Computed values

Ni at the bcc Mo Σ17 (530)[001] symmetric tilt grain boundary, substituting for Mo 0.5 Å from the boundary plane, one solute atom per 0.87 nm² by r²SCAN (remark: this method missed its lab check) → energy change on moving the solute from a substitutional site in bulk Mo to the segregation site -1.28 eV